Calculated properties

According to DFT (r2SCAN), HfSi (hafnium silicide) (space group Cmmm, no. 65) (on the lattice of TiSi) has a mean magnitude of the group velocity on the Fermi surface of 7.290 10⁵ m/s.